{"formula": "reaction Ru(C6H6)(chd)* + O* → Ru(cyclo[CCHCHCHCHCH])(chd)* + OH* on Ru(10-11)", "case": "chd: 1,3-cyclohexadiene", "xc": "optB88-vdW//rev-vdW-DF2", "remark": "the same calculation in rev-vdW-DF2 missed its lab check", "energy barrier measured from the isolated adsorbed reactants [eV]": 1.37}
{"formula": "reaction Ni(acac)* + H* → Ni* + Hacac* on Al-terminated Ni2Al3(10-11)", "case": "Hacac: acetylacetone (enol), acac: acetylacetonate", "xc": "r2SCAN+rVV10//rev-vdW-DF2", "remark": "the same calculation in rev-vdW-DF2 missed its lab check; the barrier may be far too high, as the path may not begin at the reactant's lowest pose; only an estimate, as no saddle converged", "energy barrier measured from the isolated adsorbed reactants [eV]": 2.21}
{"formula": "the reaction cyclo[CCCH2CH2CCHCH2CH2]* + O* → cyclo[CCCH2CH2CCCH2CH2]* + OH* on Ir(100)", "xc": "r2SCAN+rVV10//rev-vdW-DF2", "remark": "the same calculation in rev-vdW-DF2 missed its lab check", "energy barrier measured from the isolated adsorbed reactants [eV]": 1.24}
{"formula": "the reaction SiH4* + F* → SiH3* + HF* on Si-terminated tetragonal MoSi2(112) precovered with 9.7 F per nm²", "case": "1.24 nm² cell", "xc": "optB88-vdW//rev-vdW-DF2", "remark": "the same calculation in rev-vdW-DF2 missed its lab check on clean surfaces' barriers; the surface itself rearranges; the layer rearranges into a higher form than its reference, and a lower one may exist; may include a further rebuilding of the surface", "energy barrier measured from the isolated adsorbed reactants [eV]": 2.42, "Ea,rev (from separately adsorbed products) [eV]": 1.43, "ETS(covered) − ETS(clean), both relative to the gas phase [eV]": 1.04}